Computed values

Sc4CS3 in R-3m, rhombohedral by GGA-PBEsol => phonon-limited resistivity at 300 K along the best direction 27.79 μΩ cm, ratio of the highest to the lowest resistivity by direction 1.23, phonon-limited resistivity at 77 K by Ziman's formula 3.15 μΩ cm, rise of the phonon-limited resistivity with temperature at 300 K 0.396 % per K, Drude lifetime of the electrons at 300 K 10.3 fs, plasma energy in PBEsol 4.01 eV
Ti2H3 in P-4m2, tetragonal by GGA-PBEsol => phonon-limited resistivity at 300 K along the best direction 31.73 μΩ cm, ratio of the highest to the lowest resistivity by direction 1.11, phonon-limited resistivity at 77 K by Ziman's formula 3.88 μΩ cm, rise of the phonon-limited resistivity with temperature at 300 K 0.40 % per K, Drude lifetime of the electrons at 300 K 14.6 fs, plasma energy in PBEsol 3.19 eV
Ca4PdCd3 in P4/mmm, tetragonal by GGA-PBEsol => phonon-limited resistivity at 300 K along the best direction 13.96 μΩ cm, ratio of the highest to the lowest resistivity by direction 1.04, phonon-limited resistivity at 77 K by Ziman's formula 3.08 μΩ cm, rise of the phonon-limited resistivity with temperature at 300 K 0.34 % per K, Drude lifetime of the electrons at 300 K 11.2 fs, plasma energy in PBEsol 5.56 eV
AlB2-type lutetium diboride by GGA-PBEsol => phonon-limited resistivity at 300 K along the best direction 9.01 μΩ cm, ratio of the highest to the lowest resistivity by direction 1.13, phonon-limited resistivity at 77 K by Ziman's formula 0.78 μΩ cm, rise of the phonon-limited resistivity with temperature at 300 K 0.50 % per K, Drude lifetime of the electrons at 300 K 15.0 fs, plasma energy in PBEsol 5.91 eV
LiAg2 in P-3m1, trigonal by GGA-PBEsol => phonon-limited resistivity at 300 K along the best direction 3.15 μΩ cm, ratio of the highest to the lowest resistivity by direction 2.49, resistivity at 300 K of a square wire 8 nm wide 9.6 μΩ cm
Li2PtGa in F-43m by GGA-PBEsol => phonon-limited resistivity at 300 K along the best direction 8.46 μΩ cm, ratio of the highest to the lowest resistivity by direction 1.00, phonon-limited resistivity at 77 K by Ziman's formula 1.45 μΩ cm, rise of the phonon-limited resistivity with temperature at 300 K 0.37 % per K, Drude lifetime of the electrons at 300 K 10.5 fs, plasma energy in PBEsol 7.44 eV
PaCoRuSi2 in I-4m2, tetragonal by GGA-PBEsol => phonon-limited resistivity at 300 K along the best direction 23.14 μΩ cm, ratio of the highest to the lowest resistivity by direction 2.34, phonon-limited resistivity at 77 K by Ziman's formula 5.39 μΩ cm, rise of the phonon-limited resistivity with temperature at 300 K 0.38 % per K, Drude lifetime of the electrons at 300 K 20.3 fs, plasma energy in PBEsol 2.54 eV
ScAuSi in P-6m2, hexagonal by GGA-PBEsol => phonon-limited resistivity at 300 K along the best direction 39.45 μΩ cm, ratio of the highest to the lowest resistivity by direction 3.05, resistivity at 300 K of a square wire 8 nm wide 160.0 μΩ cm
CrB-type HfAl by GGA-PBEsol => phonon-limited resistivity at 300 K along the best direction 16.49 μΩ cm, ratio of the highest to the lowest resistivity by direction 2.98, phonon-limited resistivity at 77 K by Ziman's formula 5.31 μΩ cm, rise of the phonon-limited resistivity with temperature at 300 K 0.35 % per K, Drude lifetime of the electrons at 300 K 8.0 fs, plasma energy in PBEsol 4.65 eV
La2Al2I in P63/mmc, hexagonal by GGA-PBEsol => phonon-limited resistivity at 300 K along the best direction 23.65 μΩ cm, ratio of the highest to the lowest resistivity by direction 4.71, phonon-limited resistivity at 77 K by Ziman's formula 5.90 μΩ cm, rise of the phonon-limited resistivity with temperature at 300 K 0.35 % per K, Drude lifetime of the electrons at 300 K 19.1 fs, plasma energy in PBEsol 2.83 eV
InNbS2 in P-6m2, hexagonal by GGA-PBEsol => phonon-limited resistivity at 300 K along the best direction 51.02 μΩ cm, ratio of the highest to the lowest resistivity by direction 1.14, resistivity at 300 K of a square wire 8 nm wide 70.8 μΩ cm
LuCo2Si2 in I4/mmm, tetragonal by GGA-PBEsol => phonon-limited resistivity at 300 K along the best direction 9.56 μΩ cm, ratio of the highest to the lowest resistivity by direction 1.81, resistivity at 300 K of a square wire 8 nm wide 19.6 μΩ cm